Simulation summary

w-BN (space group P63mc)
functional: PBEsol
elastic constant C33: 1052 GPa
elastic constant C44: 333.1 GPa
highest zone-centre vibration of the computed cell: 1117 cm⁻¹
Poisson's ratio (Hill average): 0.123
longitudinal speed of sound in a polycrystal: 16.09 km/s
transverse speed of sound in a polycrystal: 10.55 km/s
experiment: longitudinal speed of sound = 16000 m/s (wurtzite, orientational average, inelastic X-ray scattering), transverse speed of sound = 11450 m/s (wurtzite, orientational average, inelastic X-ray scattering); BN (cubic, F-43m): Poisson's ratio = 0.15

Sc2InN3 (space group I4/mmm), +2.4% uniaxial strain along [001]
functional: PBEsol
elastic constant C33: 260.3 GPa
elastic constant C44: 132.5 GPa
energy relative to the unstrained cell: 5.078 meV/atom
uniaxial stress, positive in tension: 5.765 GPa
Poisson's ratio (Hill average): 0.221
longitudinal speed of sound in a polycrystal: 7.840 km/s

In4P3Sb (space group I-42m)
functional: LDA
elastic constant C33: 90.59 GPa
elastic constant C44: 40.71 GPa
Poisson's ratio (Hill average): 0.294
Vickers hardness (empirical estimate): 4.640 GPa
longitudinal speed of sound in a polycrystal: 4.470 km/s
transverse speed of sound in a polycrystal: 2.416 km/s

α-beryllium sulfate
functional: PBEsol
elastic constant C33: 92.28 GPa
elastic constant C44: 33.96 GPa
Poisson's ratio (Hill average): 0.111
longitudinal speed of sound in a polycrystal: 5.572 km/s
transverse speed of sound in a polycrystal: 3.686 km/s
elastic Debye temperature: 526.6 K